First-principles data

Compound; System; Method; Remark; Result
CH₂C* dissociation into CH₂* and C* on the N/Ti-terminated TiN(100) surface; -; harmonic transition-state theory on RPBE//rev-vdW-DF2; "the surface itself rearranges; only an estimate, as no saddle converged"; "log10 of the forward rate constant in s⁻¹ (200 °C) -7.1; log10 of the forward rate constant in s⁻¹ (300 °C) -3.3; log10 of the forward rate constant in s⁻¹ (400 °C) -0.7; log10 of the backward rate constant in s⁻¹ (300 °C, per site at unit coverages) 13.1"
SiO₂/4H-SiC (polar faces, model 4); "O atom (bonded to 1 H at 1.01 Å and 2 Si at 1.76 to 1.77 Å; 3.2 Å from the defect's centre; 0.9 Å into the amorphous SiO2 from the interface at the Si face (0001) of 4H-SiC) at a regular C-C bond (charge +2; 1.2 Å into the 4H-SiC from the interface at the Si face (0001) of 4H-SiC) in a stack"; r²SCAN ΔSCF on HSE06 geometries; "atoms' shifts narrowly missed their lab check; one small model of the interface; a bond of the stack has broken"; core-level O 1s binding-energy shift (relative to the mean line inside the amorphous SiO2 without the defect) 2.58 eV
gas-phase reaction Zn(C2H5)Cl → ZnCl + C2H5; -; optB88-vdW//PBE0-D3(BJ); not checked against measurements; reaction enthalpy at 298 K 271.8 kJ/mol
amorphous Ga-Zn mixed oxide with a molar Ga-to-Zn ratio of 5:1; "O vacancy holding one H (charge 0; as H on metal; the missing O was bonded to 3 Ga; nearest metals Ga at 1.7 Å, Ga at 1.8 Å, Ga at 2.0 Å, Ga at 3.2 Å and Ga at 3.5 Å)"; LAK on r²SCAN geometries; "not checked against measurements; a learned potential made the glass; this form is never the stable one in HSE06"; "standard deviation of the whole ESR pattern from In, Ga and H hyperfine splittings 98.2 mT; standard deviation of the whole ESR pattern from In, Ga and H hyperfine splittings (without the nucleus that adds most) 22.1 mT; participation ratio of the spin (as a share of a cell of about 170 atoms) 0.039"